Computed values

FeSbO$_4$ in Cmmm, under uniaxial strain of +2.4% in the [010] direction, other dimensions fixed; DFT-HSE06; magnetization M 0.00 μB per atom
IrCo2Ni in P3m1, +0.5% uniaxial strain along [1-100]; PET-OMat-S (machine-learned potential); strain energy per atom 0.290 meV per atom; uniaxial tensile stress (negative in compression) 1.526 GPa
W$_6$Cr$_7$ in R-3m, under biaxial strain of +1.5% in the (0001) plane, other dimensions fixed; DFT-PBE (remark: doubtful: the average over energy may be far from the value at the Fermi level itself, and can even change the other way); density of electronic states g(E) within roughly 0.4 eV on either side of the Fermi level 1.100 states/eV per atom
Ta$_6$Co$_7$ in R-3m, strained +2.25% in shear between [11-20] and [1-100]; EAM (force field); strain energy per atom 1.296 meV per atom; shear stress 1.328 GPa
Pt$_2$Ni$_2$SiGe$_3$ in Pm, (001) in-plane biaxial strain of -3%; DFT-PBE; volume per atom 14.7 Å3/atom
Mg$_6$LuHf in P-6m2; DFT-PBEsol; volume per atom 22.3 Å3/atom
trigonal Se in P3221, -1.5% uniaxial strain along [11-20]; rev-vdW-DF2 (remark: doubtful: it relaxed to a cell whose proportions differ from the given one's by over 8%); direction-averaged hole mass m$_h$ (harmonic mean) 0.247 m0; strain energy per atom 0.461 meV per atom; uniaxial tensile stress (negative in compression) -0.342 GPa [experiment: unstrained Se (trigonal, P3121): hole mass 1.4 m_e (density-of-states)]
InBSb$_2$ in P3m1, (11-20) in-plane biaxial strain of -0.8%; DFT-PBEsol (remark: doubtful: the k-mesh, or the interpolation on it, may be too coarse); density of electronic states g(E) within roughly 0.2 eV on either side of the Fermi level 0.259 states/eV per atom
YLuTa2O8 in P2; MACE-MPA-0+D3(BJ) (machine-learned potential) (remark: without LO-TO splitting); ω$_{max}$(Γ) 792 1/cm
ScBi2AlO6 in R3; SevenNet-l3i5 (machine-learned potential); E$_f$ -2.09 eV/atom
ordered GaAs$_{0.2}$Sb$_{0.8}$ in Imm2; DFT-PBE; d$_{max}$ from Sb to its first coordination shell 2.695 Å
HfZrSi2O8 in C222, +0.5% uniaxial strain along [100]; PET-OMAD-S (machine-learned potential); volume per atom 11.3 Å3/atom
ZrN in P6$_3$/mmc, uniaxial strain ∥ [0001]: -1%; SevenNet-l3i5 (machine-learned potential) (remark: without LO-TO splitting); ω$_{max}$(Γ) 743 1/cm
YAl$_2$N$_3$ in Immm; DFT (LDA); volume per atom 10.4 Å3/atom
Zr$_2$SiGeO$_8$ in Imm2; LAK; volume per atom 10.9 Å3/atom
aluminate sodalite Cd$_4$Al$_6$O$_{12}$S, uniaxial strain ∥ [111]: -1%; HSE06@PBE; computed band gap 4.23 eV
Be$_5$Zn in P6/mmm, at the lattice parameters of Be$_5$Sc; DFT-PBE; mean nearest-neighbour distance 2.262 Å; ⟨d⟩ from the Zn site to its 18 NNs 2.781 Å
CoNiGe$_4$ in R-3m, uniaxial strain ∥ [0001]: +0.5%; DFT (LDA); density of electronic states g(E) within roughly 0.2 eV on either side of the Fermi level 0.317 states/eV per atom; strain energy per atom 0.161 meV per atom; uniaxial tensile stress (negative in compression) 0.635 GPa
NbZrS2Te2 in P-6m2; optB88-vdW; volume per atom 24.6 Å3/atom
W3NbSe2Te6 in Pm; r2SCAN+D3(BJ); mass per unit volume 8.698 g/cm^3; mean nearest-neighbour distance 2.679 Å; length of lattice vector a 6.289 Å; b 3.446 Å; c 13.86 Å; conventional-cell β 94.73 degrees
hexagonal WO$_3$ in P6/mmm; DFT-PBE; E$_f$ -2.11 eV/atom [experiment: WO3 (P21/c): formation enthalpy -201.45 kcal/mol (298 K, yellow form)]
Mo2ReS5Se in P3m1, #156, [1-100], [0001] shear strain component = +3.6%; PBE+D3(BJ); mean nearest-neighbour distance 2.407 Å; shortest bond length from Se to its first coordination sphere 2.517 Å; d$_{max}$ from Se to its first coordination shell 2.523 Å
Sn3SiO8 in R-3, +1.6% biaxial strain in the (0001) plane; vdW-DF2; CBM effective mass 0.15 m0
ZrWSe$_3$Te in P3m1; PBE+D3(BJ); mass per unit volume 7.817 g/cm^3; mean nearest-neighbour distance 2.648 Å; length of lattice vector a 3.434 Å; c 13.30 Å; ⟨d⟩ from the Zr site to its 6 NNs 2.781 Å
Cu$_2$SnPAs in P4mm; PET-OMat-S (machine-learned potential); E$_f$ 0.09 eV/atom
La2PbHfO6 in R-3; PBE+U; elastic stiffness c13 38.54 GPa; elastic stiffness c33 119.4 GPa; elastic stiffness c44 37.79 GPa; Poisson's ratio ν$_H$ in the Hill approximation 0.288; speed of sound (longitudinal, polycrystalline) 4.415 km/s; transverse acoustic velocity v$_T$ in polycrystalline form 2.407 km/s
BaTi$_2$SnS$_6$ in P4/mmm; DFT-PBEsol (remark: doubtful); density of electronic states g(E) within roughly 0.2 eV on either side of the Fermi level 0.262 states/eV per atom
ordered Ga$_{0.5}$Al$_{0.5}$Bi in P3m1, (0001) in-plane biaxial strain of +2%; DFT-PBEsol; length of lattice vector a 4.560 Å; c 7.284 Å; mass per unit volume 6.516 g/cm^3; mean nearest-neighbour distance 2.763 Å; shortest bond length from Bi to its first coordination sphere 2.755 Å; d$_{max}$ from Bi to its first coordination shell 2.776 Å
Pd$_2$CoPtGe$_4$ in Pm; DFT-PBEsol; volume per atom 15.1 Å3/atom
Ba$_2$ZrPbO$_6$ in Fm-3m, (001) in-plane biaxial strain of -1%; DFT-PBE (remark: doubtful); CBM effective mass 0.37 m0
K$_2$BaSi$_4$ in Ima2, uniaxial strain ∥ [010]: +0.8%; r2SCAN+D3(BJ); computed direct gap E$_g$,dir 1.526 eV
InGa2As2Sb in Imm2; DFT-PBEsol (remark: doubtful); polycrystalline shear modulus in the Voigt-Reuss-Hill approximation 31.92 GPa; polycrystalline Young's modulus (Hill) 80.76 GPa; Poisson's ratio ν$_H$ in the Hill approximation 0.265; Vickers hardness (empirical model) 4.820 GPa; speed of sound (longitudinal, polycrystalline) 4.247 km/s; transverse acoustic velocity v$_T$ in polycrystalline form 2.401 km/s